DFT results

Formula & Space group & Functional & Result \\
\hline
Ag4Au3 & C2/m & r²SCAN & imaginary dielectric function ε$_{2}$ (interband only) at 0.5 eV 86; imaginary dielectric function ε$_{2}$ (interband only) at 0.75 eV 50; imaginary dielectric function ε$_{2}$ (interband only) at 1 eV 23; imaginary dielectric function ε$_{2}$ (interband only) at 1.25 eV 11; imaginary dielectric function ε$_{2}$ (interband only) at 1.5 eV 6.0; imaginary dielectric function ε$_{2}$ (interband only) at 2 eV 2.6 \\
NiGaTe & #166 & r2SCAN+rVV10 & imaginary dielectric function ε$_{2}$ (interband only) at 3 eV 12; imaginary dielectric function ε$_{2}$ (interband only) at 5 eV 9.2 \\
Ca3Pt2Ga4 & C2/m & r²SCAN & imaginary dielectric function ε$_{2}$ (interband only) at 0.5 eV 51; imaginary dielectric function ε$_{2}$ (interband only) at 0.75 eV 33; imaginary dielectric function ε$_{2}$ (interband only) at 1 eV 26; imaginary dielectric function ε$_{2}$ (interband only) at 1.25 eV 25; imaginary dielectric function ε$_{2}$ (interband only) at 1.5 eV 21; imaginary dielectric function ε$_{2}$ (interband only) at 2 eV 14 \\
Sr$_{2}$Pt$_{3}$Zn$_{5}$ & #72 & r²SCAN & imaginary dielectric function ε$_{2}$ (interband only) at 3 eV 8.7; imaginary dielectric function ε$_{2}$ (interband only) at 5 eV 4.3 \\
Cu$_{5}$InSi & #123 & r²SCAN & imaginary dielectric function ε$_{2}$ (interband only) at 3 eV 10; imaginary dielectric function ε$_{2}$ (interband only) at 5 eV 6.1 \\
Ag$_{5}$GeTe$_{6}$ & #12 & r2SCAN+rVV10 & imaginary dielectric function ε$_{2}$ (interband only) at 3 eV 11; imaginary dielectric function ε$_{2}$ (interband only) at 5 eV 5.7 \\
BaPdPtGa$_{5}$ & #44 & r²SCAN & imaginary dielectric function ε$_{2}$ (interband only) at 0.5 eV 39; imaginary dielectric function ε$_{2}$ (interband only) at 0.75 eV 46; imaginary dielectric function ε$_{2}$ (interband only) at 1 eV 46; imaginary dielectric function ε$_{2}$ (interband only) at 1.25 eV 38; imaginary dielectric function ε$_{2}$ (interband only) at 1.5 eV 33; imaginary dielectric function ε$_{2}$ (interband only) at 2 eV 21 \\
ordered Ta$_{2}$Ge$_{0.5}$Si$_{0.5}$ & #124 & r²SCAN & imaginary dielectric function ε$_{2}$ (interband only) at 0.5 eV 61; imaginary dielectric function ε$_{2}$ (interband only) at 0.75 eV 40; imaginary dielectric function ε$_{2}$ (interband only) at 1 eV 33; imaginary dielectric function ε$_{2}$ (interband only) at 1.25 eV 24; imaginary dielectric function ε$_{2}$ (interband only) at 1.5 eV 22; imaginary dielectric function ε$_{2}$ (interband only) at 2 eV 21 \\